DFT results

| Formula | Space group | Case | Functional | Remark | Result |
|---|---|---|---|---|---|
| KIn2GaI4 | P2/m | - | r2SCAN meta-GGA | without LO-TO splitting | highest Γ-point phonon frequency 123 1/cm |
| rhombohedral Ni2Co4Pd | R3m, No. 160 | - | GGA-PBEsol | - | total magnetic moment per atom 1.18 μB/atom |
| monoclinic Ag3P11 | Cm, No. 8 | -2% biaxial strain in the (100) plane | r2SCAN meta-GGA | - | strong-absorption edge at α = 10 × 10⁴ cm⁻¹ 1.921 eV; reflectance at 589 nm 37.92 %; RI at 589 nm 4.086; extinction coefficient κ (λ = 589 nm) 0.679; RI at 193 nm 1.858; extinction coefficient κ (λ = 193 nm) 2.232 |
| orthorhombic KCaNb2O6 | Cmmm, No. 65 | - | GAM | - | calculated E_g 0.00 eV |
| LiAlSe2 | I-42d | on the lattice of LiGaSe2 | GGA-PBEsol | - | average nearest-neighbor distance ⟨d_NN⟩ 2.442 Å; ⟨d⟩ from the Al site to its 4 NNs 2.404 Å |
| monoclinic NiV2S6 | C2/m, No. 12 | - | rev-vdW-DF2 | - | heat of formation -0.80 eV atom⁻¹ |
| trigonal Mn2Fe3Al4 | P-3m1, No. 164 | at 12 GPa | vdW-DF-cx | - | total magnetic moment per atom 1.01 μB/atom |
| ZrPtS4 | P2/m | +2% biaxial strain in the (100) plane | GLLB-SC | - | m_h* (harmonic average over directions) 0.719 m₀ |
| tetragonal Ca4Zn2N2BiSb | P4/mmm, No. 123 | P4/mmm order with 100% unlike pairs | PET-OMAD-S (machine-learned potential) | - | volume per atom 19.6 A^3/atom |
| fluorite-type americium dioxide | - | +2.25% biaxial strain in the (001) plane | PBEsol+SOC | - | largest atomic spin magnetic moment 4.872 Bohr magnetons; maximum absolute site-resolved orbital moment m_orb 1.668 Bohr magnetons |
| monoclinic Ta2ReS6 | Cm, No. 8 | - | vdW-DF-C09 | - | heat of formation -1.33 eV atom⁻¹ |
| L12 VIr3 | - | at 2 GPa | HISS+SOC | - | c44 324.4 GPa; Poisson's ratio ν_H in the Hill approximation 0.222; longitudinal wave speed c_L in a polycrystal 6.212 km/s; polycrystalline shear wave velocity 3.716 km/s; Debye temperature (elastic) 515.3 K |
| SnC | R3m | - | PET-MAD-S 1.6 (machine-learned potential) | - | heat of formation 0.73 eV atom⁻¹ |
| tetragonal Pd8Mn | I4/mmm, No. 139 | - | WC | - | calculated E_g 0.00 eV |
| hexagonal Zr6NiSe2 | P-62m, No. 189 | - | GGA-PBEsol | - | heat of formation -0.80 eV atom⁻¹ |
| tetragonal In2AlSe4 | I-4, No. 82 | - | r2SCAN meta-GGA | - | N(E) within ~0.2 eV of E_F 0.331 states/eV per atom |
| trigonal RbNaRuF6 | P312, No. 149 | - | WC | doubtful: it includes the strain energy of another functional's geometry | heat of formation -2.29 eV atom⁻¹ |
| monoclinic Ti4C2SnPb | P2/m, No. 10 | - | MACE-MPA-0 (machine-learned potential) | - | heat of formation -0.66 eV atom⁻¹ |
| tetragonal ZrHfCu | P4/nmm, No. 129 | - | GGA-PBEsol | - | N(E) within ~0.2 eV of E_F 0.581 states/eV per atom |
| Li4MnVAs3O12 | P1 | - | PBEsol+SOC | - | largest atomic spin magnetic moment 4.438 Bohr magnetons; maximum absolute site-resolved orbital moment m_orb 0.118 Bohr magnetons |
| MgLuNi2P2 | P-3m1 | - | GGA-PBEsol | - | volume per atom 14.9 A^3/atom |
| rhombohedral LaTlTe2 | R-3m, No. 166 | - | MACE-MPA-0 (machine-learned potential) | - | c44 15.77 GPa; Poisson's ratio ν_H in the Hill approximation 0.276; longitudinal wave speed c_L in a polycrystal 2.792 km/s; polycrystalline shear wave velocity 1.552 km/s; Debye temperature (elastic) 151.9 K |
| tetragonal Sr2Zn4Ga3Sn | P-4m2, No. 115 | -2.4% biaxial strain in the (110) plane | r2SCAN meta-GGA | - | volume per atom 20.6 A^3/atom |
| tetragonal ordered Sc0.5Ga0.25Al0.25N | I-4, No. 82 | -1.5% uniaxial strain along [110] | DSH | - | calculated direct gap E_g,dir 4.772 eV |
| cubic NbMn3Te4 | P-43m, No. 215 | - | DFT-LDA | - | total magnetic moment per atom 1.43 μB/atom |
| triclinic NaFeClBr3 | P1, No. 1 | - | r2SCAN meta-GGA | - | total magnetic moment per atom 0.00 μB/atom |
| trigonal BaPtTeS6 | P312, No. 149 | - | PET-OMat-S (machine-learned potential) | - | volume per atom 27.2 A^3/atom |
| hexagonal Ni3AuIn2 | P6/mmm, No. 191 | -2.4% biaxial strain in the (0001) plane, other dimensions held | GGA-PBEsol | - | N(E) within ~0.2 eV of E_F 0.778 states/eV per atom; total energy per atom referenced to zero strain 21.66 meV per atom; mean in-plane stress σ_∥ (positive = tensile) -9.214 GPa |
| rutile tin dioxide | P42/mnm, No. 136 | - | RPA@r2SCAN | - | total-energy difference E − E_Pbcn -9.22 meV per atom |
| MgPbZnSe3 | P63mc | at 6 GPa | AM05 | - | electron band mass 0.51 m₀ |
| orthorhombic Cu2CoS3 | Pmmn, No. 59 | +0.5% uniaxial strain along [001] | DFT-LDA | - | N(E) within ~0.4 eV of E_F 0.698 states/eV per atom |
| cubic xenon (Xe) | Fm-3m, No. 225 | - | vdW-DF3-opt2 | - | volume per atom 57.1 A^3/atom |